First-principles data

harmonic transition-state theory on r2SCAN+rVV10//rev-vdW-DF2 gives the reaction MoO2Cl2* → MoO2Cl* + Cl* on Si-terminated tetragonal MoSi2(112) precovered with 16.9 Si per nm² (1.24 nm² cell) (remark: the same calculation in rev-vdW-DF2 missed its lab check on clean surfaces' barriers; the layer has a lower arrangement that the search missed; the surface itself rearranges; counts from the reactant's rearranged layer; may be too fast, as any rise to the separated fragments isn't counted) a log10 of the reaction probability per collision from the gas (300 °C) of 0.0. harmonic transition-state theory on r2SCAN+rVV10//rev-vdW-DF2 gives the reaction Rh(acac)3* → Rh(acac)2* + acac* on Si-terminated MnP-type RhSi(011) (axes b < a < c) precovered with 2.5 N(CH3)2 per nm² (1.58 nm² cell, acac: acetylacetonate) (remark: the same calculation in rev-vdW-DF2 missed its lab check on clean surfaces' barriers; a lower path may have been missed; any barrier to entering the layer is left out; may be too fast, as any rise to the separated fragments isn't counted) a log10 of the reaction probability per collision from the gas (300 °C, if the layer doesn't block it) of -5.2. harmonic transition-state theory on RPBE//rev-vdW-DF2 gives the reaction Ru(EtCp)(dmpd)* → Ru(cyclo[C(CHCH3)CHCHCHCH])(dmpd)* + H* on Ru(0001) precovered with 3.8 NH per nm² (1.59 nm² cell, dmpd: 2,4-dimethylpentadienyl) (remark: any barrier to entering the layer is left out; may be too fast, as any rise to the separated fragments isn't counted) a log10 of the reaction probability per collision from the gas (300 °C, if the layer doesn't block it) of -22.2. harmonic transition-state theory on rev-vdW-DF2 gives BH3* → BH2* + H* on Rh(111) precovered with 7.0 Cl/nm² (supercell area of 1.01 nm²) (remark: this method missed its lab check on clean surfaces' barriers; any barrier to entering the layer is left out) a log10 of the reaction probability per collision from the gas (300 °C, if the layer doesn't block it) of 0.0. harmonic transition-state theory on RPBE//rev-vdW-DF2 predicts that the reaction Ir(MeCp)(chd)* → Ir(chd)* + (MeCp)* on Ir(111) precovered with 1.2 (MeCp) per nm² (1.61 nm² cell, chd: 1,3-cyclohexadiene) (remark: the path may rise further; any barrier to entering the layer is left out; only an estimate, as no saddle converged; may be too fast, as any rise to the separated fragments isn't counted) has a log10 of the reaction probability per collision from the gas (300 °C, if the layer doesn't block it) of -29.0. harmonic transition-state theory on optB88-vdW//rev-vdW-DF2 gives Si2H6(ads) → SiH3SiH2(ads) + H(ads) on Si-terminated Mo3Si(110) (remark: the same calculation in rev-vdW-DF2 missed its lab check on barriers; the barrier may be too low, as DFT didn't follow the whole path) a log10 of the reaction probability per collision from the gas (300 °C) of 0.0. harmonic transition-state theory on r2SCAN+rVV10//rev-vdW-DF2 predicts that the reaction O2* → 2 O* on Al-terminated RuAl(100) precovered with 16.7 O per nm² (supercell area of 1.07 nm²) (remark: the same calculation in rev-vdW-DF2 missed its lab check on clean surfaces' barriers; the layer has a lower arrangement that the search missed; the barrier may be too high, as the path starts above the reactants' lowest state; the surface itself rearranges; counts from the reactant's rearranged layer; the top may be too high, as its layer is in a higher form than the reactant's; any barrier to entering the layer is left out; no saddle was found on the path) has a log10 of the reaction probability per collision from the gas (300 °C, if the layer doesn't block it) of 0.0. harmonic transition-state theory on RPBE//rev-vdW-DF2 gives the reaction Ti(CH3)2Cp2* → Ti(cyclo[CCHCHCHCH])(CH3)2(Cp)* + H* on Al-terminated Al3Ti(110) precovered with 2.7 CH3CH(CH2)CH3 per nm² (1.87 nm² cell) (remark: the barrier may be too high, as the path starts above the reactants' lowest state; may be too fast, as any rise to the separated fragments isn't counted) a log10 of the reaction probability per collision from the gas (300 °C, if the layer doesn't block it) of -32.5. harmonic transition-state theory on rev-vdW-DF2 gives the reaction Cu(dmap)2* → Cu(CH3N(CH3)CH2C(CH3)O)(dmap)* + H* on Al-terminated θ-CuAl2(001) precovered with 21.9 Cu per nm² (1.83 nm² cell, dmap: 1-dimethylamino-2-propoxide) (remark: this method missed its lab check on clean surfaces' barriers; the layer has a lower arrangement that the search missed; the barrier may be far too high, as the path may not begin at the reactant's lowest pose; the surface itself rearranges; the layer rearranges into a lower form than its reference; the layer is metastable; may be too fast, as any rise to the separated fragments isn't counted) a log10 of the reaction probability per collision from the gas (300 °C) of 0.0. harmonic transition-state theory on RPBE//rev-vdW-DF2 predicts that MoO2Cl2* → MoO2Cl* + Cl* on Mo(110) precovered with 10.7 O/nm² (supercell area of 1.12 nm²) (remark: the layer has a lower arrangement that the search missed; the barrier may be far too high, as the path may not begin at the reactant's lowest pose; the layer rearranges into a higher form than its reference, and a lower one may exist; no saddle was found on the path; may be too fast, as any rise to the separated fragments isn't counted) has a log10 of the reaction probability per collision from the gas (300 °C, if the layer doesn't block it) of -11.4. harmonic transition-state theory on optB88-vdW//rev-vdW-DF2 gives the reaction AlI* → Al* + I* on Al/Ni-terminated NiAl(110) precovered with 3.2 I per nm² (0.94 nm² cell) (remark: the same calculation in rev-vdW-DF2 missed its lab check on clean surfaces' barriers; the barrier may be too high, as the path starts above the reactants' lowest state; any barrier to entering the layer is left out; an earlier saddle may be higher) a log10 of the reaction probability per collision from the gas (300 °C, if the layer doesn't block it) of 0.0. harmonic transition-state theory on r2SCAN+rVV10//rev-vdW-DF2 gives the reaction O2* → 2 O* on Ru/Si-terminated CsCl-type RuSi(110) precovered with 13.4 O per nm² (0.97 nm² cell) (remark: the same calculation in rev-vdW-DF2 missed its lab check on clean surfaces' barriers; the layer has a lower arrangement that the search missed; the surface itself rearranges; the layer rearranges into a higher form than its reference, and a lower one may exist; may include a further rebuilding of the surface; the path may rise further; any barrier to entering the layer is left out; only an estimate, as no saddle converged) a log10 of the reaction probability per collision from the gas (300 °C, if the layer doesn't block it) of 0.0. harmonic transition-state theory on RPBE//rev-vdW-DF2 gives SiH3CH3(ads) → CH3(ads) + SiH3(ads) on mixed-terminated (Si/Ti) Ti5Si3(0001) (remark: the program warned about an electronic state; it probably has a faster way to split) a log10 of the reaction probability per collision from the gas (300 °C) of -0.8. harmonic transition-state theory on r2SCAN+rVV10//rev-vdW-DF2 gives the reaction AlH3(N(CH3)3)* → AlH2(N(CH3)3)* + H* on Al/Sc-terminated Al3Sc(111) precovered with 10.3 Sc per nm² (supercell area of 1.16 nm²) (remark: the same calculation in rev-vdW-DF2 missed its lab check on clean surfaces' barriers; the saddle has no imaginary mode on a rigid slab; may include the slab's own magnetism; may be too fast, as any rise to the separated fragments isn't counted) a log10 of the reaction probability per collision from the gas (300 °C) of 0.0.